Calculated properties

single B adatom on clean Ge(100)-p(2×2) with buckled dimers / PBEsol (remark: not checked against measurements; the adatom is metastable, as it's lower once it enters or rearranges the surface) / atomic adsorption energy with respect to the isolated atom (negative means binding): -4.206 eV
a single C adatom on Ag(110) / PBEsol (remark: not checked against measurements; the adatom is metastable, as it's lower once it enters or rearranges the surface) / atomic adsorption energy with respect to the isolated atom (negative means binding): -4.394 eV
a single V adatom on monolayer MoTe2 / PBEsol (remark: the same calculation in r2SCAN+rVV10 missed its lab check on metal adatoms; a closer site of lower spin may have been missed) / atomic adsorption energy with respect to the isolated atom (negative means binding): -2.294 eV
individual Mg atom on the (100) surface of Fe / r2SCAN+rVV10 (remark: this method missed its lab check on metal adatoms) / atomic adsorption energy with respect to the isolated atom (negative means binding): -1.616 eV
a single Nb adatom on Pd(100) / r2SCAN+rVV10 (remark: this method missed its lab check on metal adatoms; the adatom is metastable, as it's lower once it enters or rearranges the surface; the slab's magnetism may be an artefact) / atomic adsorption energy with respect to the isolated atom (negative means binding): -7.089 eV
one W adatom on 0.25 ML N/Rh(111) / RPBE (remark: the same calculation in r2SCAN+rVV10 missed its lab check on metal adatoms; the added element's arrangement is assumed) / atomic adsorption energy with respect to the isolated atom (negative means binding): -7.236 eV
isolated V adatom on an h-BN monolayer / PBEsol (remark: the same calculation in r2SCAN+rVV10 missed its lab check on metal adatoms) / atomic adsorption energy with respect to the isolated atom (negative means binding): -0.864 eV
single Ti adatom on graphene with its in-plane lattice constant expanded by 1.5% in both directions / r2SCAN+rVV10 (remark: this method missed its lab check on metal adatoms) / atomic adsorption energy with respect to the isolated atom (negative means binding): -1.631 eV
individual Ta atom on an uncovered MgO(100) substrate / PBEsol (remark: the same calculation in r2SCAN+rVV10 missed its lab check on metal adatoms; functionals disagree on its spin) / atomic adsorption energy with respect to the isolated atom (negative means binding): -2.206 eV
individual Ga atom on the (100) surface of Au / PBEsol (remark: the same calculation in r2SCAN+rVV10 missed its lab check on metal adatoms) / atomic adsorption energy with respect to the isolated atom (negative means binding): -3.878 eV
a single Re adatom on bare GaN(10-10) / rev-vdW-DF2 (remark: the same calculation in r2SCAN+rVV10 missed its lab check on metal adatoms; the adatom is metastable, as it's lower once it enters or rearranges the surface) / atomic adsorption energy with respect to the isolated atom (negative means binding): -3.683 eV
isolated Ir adatom on a monolayer of Cu grown pseudomorphically on Ir(111) / PBEsol (remark: the same calculation in r2SCAN+rVV10 missed its lab check on metal adatoms; it's partly embedded in the top layer; the added element's arrangement is assumed) / atomic adsorption energy with respect to the isolated atom (negative means binding): -5.888 eV
individual N atom on the (100) surface of Nb / PBEsol (remark: not checked against measurements) / atomic adsorption energy with respect to the isolated atom (negative means binding): -9.023 eV
individual Mn atom on the (0001) surface of Hf / PBEsol (remark: the same calculation in r2SCAN+rVV10 missed its lab check on metal adatoms; the adatom is metastable, as it's lower once it enters or rearranges the surface) / atomic adsorption energy with respect to the isolated atom (negative means binding): -3.424 eV
a single P adatom on W(211) / r2SCAN+rVV10 (remark: not checked against measurements; the program warned about an electronic state; the slab's magnetism may be an artefact) / atomic adsorption energy with respect to the isolated atom (negative means binding): -6.231 eV
individual Cr atom on an uncovered TaC(100) substrate / r2SCAN+rVV10 (remark: this method missed its lab check on metal adatoms) / atomic adsorption energy with respect to the isolated atom (negative means binding): -1.890 eV
one Cu atom adsorbed on two epitaxial Cu monolayers constrained to the in-plane lattice of their Mo(110) substrate / PBEsol (remark: the same calculation in r2SCAN+rVV10 missed its lab check on metal adatoms; the adatom is partly embedded, or the surface buckles under it; the added element's arrangement is assumed) / atomic adsorption energy with respect to the isolated atom (negative means binding): -3.753 eV
Co adatom on pseudomorphic 2 ML Ag/Ru(0001) / RPBE (remark: the same calculation in r2SCAN+rVV10 missed its lab check on metal adatoms; a lower site was missed; a lower site may have been missed; the adatom is metastable, as it's lower once it enters or rearranges the surface; the adatom is partly embedded, or the surface buckles under it; the added element's arrangement is assumed) / atomic adsorption energy with respect to the isolated atom (negative means binding): -2.869 eV
a single Ni adatom on bare TiC(100) / RPBE (remark: the same calculation in r2SCAN+rVV10 missed its lab check on metal adatoms) / atomic adsorption energy with respect to the isolated atom (negative means binding): -2.819 eV
single adatom of Co on Cu(100) with one quarter of its top-layer sites taken by Au / RPBE (remark: the same calculation in r2SCAN+rVV10 missed its lab check on metal adatoms; the added element's arrangement is assumed) / atomic adsorption energy with respect to the isolated atom (negative means binding): -2.517 eV
single Zn adatom on α-quartz SiO2(0001) with 9.7 geminal silanols per nm² / HSE06+D3(BJ)//r2SCAN+rVV10 (remark: the same calculation in r2SCAN+rVV10 missed its lab check on metal adatoms; the adatom is only metastable, as it can react with the surface) / atomic adsorption energy with respect to the isolated atom (negative means binding): -0.221 eV
a single Mn adatom on Ta(110) under 3% of biaxial tension / r2SCAN+rVV10 (remark: this method missed its lab check on metal adatoms) / atomic adsorption energy with respect to the isolated atom (negative means binding): -3.454 eV
single osmium adatom on the chlorine-terminated (111) surface of silicon (one chlorine atom per top-layer atom) / PBEsol (remark: the same calculation in r2SCAN+rVV10 missed its lab check on metal adatoms; a lower site was missed; the adatom is only metastable, as it can enter the surface; the adatom is metastable, as it's lower once it enters or rearranges the surface; it lies within the top layers, so is no ordinary adatom) / atomic adsorption energy with respect to the isolated atom (negative means binding): -6.308 eV
single Ag adatom on the hydroxylated (0001) surface of α-Al2O3, 15.3 bridging OH groups per square nanometre / r2SCAN+rVV10 (remark: this method missed its lab check on metal adatoms) / atomic adsorption energy with respect to the isolated atom (negative means binding): -0.640 eV / adsorption energy from the free atom, in one structure with a surface group's bond to H opened: 0.470 eV
single Hf atom adsorbed on the pristine β-Si3N4(0001) surface / rev-vdW-DF2 (remark: the same calculation in r2SCAN+rVV10 missed its lab check on metal adatoms; the adatom is metastable, as it's lower once it enters or rearranges the surface; the surface is metastable, as it has a lower form) / atomic adsorption energy with respect to the isolated atom (negative means binding): -8.175 eV
individual O atom on the (0001) surface of Zr / PBEsol (remark: not checked against measurements) / atomic adsorption energy with respect to the isolated atom (negative means binding): -9.369 eV
a single Pd adatom on Pt(111) / RPBE (remark: the same calculation in r2SCAN+rVV10 missed its lab check on metal adatoms) / atomic adsorption energy with respect to the isolated atom (negative means binding): -2.677 eV
a single Cu adatom on Os(0001) / PBEsol (remark: the same calculation in r2SCAN+rVV10 missed its lab check on metal adatoms) / atomic adsorption energy with respect to the isolated atom (negative means binding): -3.816 eV
Al/Ti(0001) (single adatom, 1.5% biaxial compression) / PBEsol (remark: the same calculation in r2SCAN+rVV10 missed its lab check on metal adatoms; the program warned about an electronic state) / atomic adsorption energy with respect to the isolated atom (negative means binding): -3.991 eV
isolated Ge atom on pristine Pnma-NiSi(010) (b < a, c) / rev-vdW-DF2 (remark: not checked against measurements; probably depends on the cell's size; the thin slab distorts; the surface is metastable, as it has a lower form) / atomic adsorption energy with respect to the isolated atom (negative means binding): -4.566 eV
individual Y atom on an uncovered TiN(100) substrate / rev-vdW-DF2 (remark: the same calculation in r2SCAN+rVV10 missed its lab check on metal adatoms; the program warned about an electronic state) / atomic adsorption energy with respect to the isolated atom (negative means binding): -2.925 eV
individual Bi atom on the (0001) surface of Re / r2SCAN+rVV10 (remark: this method missed its lab check on metal adatoms) / atomic adsorption energy with respect to the isolated atom (negative means binding): -3.855 eV